{"formula": "monoclinic gallium aluminum phosphide (Ga7AlP8)", "sg": "#6", "case": "V(Ga)^0 defect (site 3 of 5), 32-site supercell, all Δμ = 0 relative to the elemental phases", "xc": "r²SCAN", "defect formation energy [eV]": 4.8}
{"formula": "trigonal IrCo4Ni3 intermetallic", "sg": "#156", "case": "(11-20) face, 3.8-Å-thick slab", "xc": "GGA-PBEsol", "mean distance to the nearest neighbour [Å]": 2.328, "distance between the film's outermost nuclei [Å]": 2.462, "shortest distance between two atoms [Å]": 2.214}
{"formula": "Pt9In2Bi", "sg": "P4/mmm", "case": "neutral Pt vacancy (site 2 of 4), 24-atom cell", "xc": "mBEEF", "density of states within about 0.4 eV of the Fermi level [states/eV per atom]": 0.454}
{"formula": "1T-HfSe2", "sg": "P-3m1", "case": "S substituting for Se, 1 in 18", "xc": "HSE06+D3(BJ)", "remark": "doubtful: it includes the strain energy of another functional's geometry", "substitution energy [eV]": -0.5}
{"formula": "hexagonal Hf4ZnC2Sb", "sg": "#187", "case": "Ta(Hf) defect (site 1 of 2), 1-in-16 replacement", "xc": "AM05", "remark": "doubtful: it includes the strain energy of another functional's geometry", "substitution energy [eV]": 0.8}
{"formula": "Cd2Hg2SSe3", "sg": "P3m1", "case": "(11-20) surface, 4.3 Å film", "xc": "GGA-PBEsol", "electron affinity [eV]": 3.9}
{"formula": "rhombohedral zirconium oxide (Zr3O)", "sg": "#167", "case": "Se(O) defect, 1-in-8 replacement", "xc": "vdW-DF-cx", "remark": "doubtful: it includes the strain energy of another functional's geometry", "substitution energy [eV]": 5.3}
{"formula": "tetragonal lanthanum tin selenide (LaSnSe)", "sg": "#139", "case": "Sn(i)^0 defect, 30-site supercell, all Δμ = 0 relative to the elemental phases", "xc": "HSE", "remark": "doubtful: it includes the strain energy of another functional's geometry", "defect formation energy [eV]": 0.1}
{"formula": "rhombohedral cesium rubidium silver arsenide (Cs2RbAg3As2)", "sg": "#166", "xc": "OFR2", "energy of formation [eV/atom]": -0.4}
{"formula": "triclinic SnSbTe3", "sg": "#2", "xc": "HSE", "density of states within about 0.4 eV of the Fermi level [states/eV per atom]": 0.370}
{"formula": "orthorhombic gallium aluminum antimonide (Ga3AlSb4)", "sg": "#20", "case": "Ge(Sb) defect (next to 4 Ga), 1-in-16 replacement", "xc": "r²SCAN", "lattice constant a [Å]": 12.23, "lattice constant b [Å]": 12.23, "lattice constant c [Å]": 6.116, "mean distance from the doped site to its 4 nearest neighbours [Å]": 2.462, "change in volume per atom [%]": -1.471}
{"formula": "rhombohedral Ga2Al2N3P", "sg": "#160", "case": "(11-20) face, 8.2-Å-thick slab", "xc": "BEEF-vdW", "ionization energy [eV]": 4.9}
{"formula": "hexagonal lanthanum platinum arsenide (LaPtAs)", "sg": "#187", "case": "(11-20) face, 10.8-Å-thick slab", "xc": "r²SCAN+rVV10", "work function [eV]": 3.7}
{"formula": "orthorhombic Ti2Pd3 intermetallic", "sg": "#63", "case": "(1 1 0) face, 4.4-Å-thick slab", "xc": "r²SCAN", "work function [eV]": 4.0}
{"formula": "InGa2P2Sb", "sg": "Imm2", "case": "(010) surface, 6.2 Å film", "xc": "PET-MAD-S 1.6+D3(BJ) (machine-learned potential)", "surface energy [J/m2]": 0.8}
{"formula": "hexagonal lanthanum platinum arsenide (La2PtAs2)", "sg": "#194", "case": "(10-10) face, 11.3-Å-thick slab", "xc": "HSE", "density of states within about 0.2 eV of the Fermi level [states/eV per atom]": 0.208}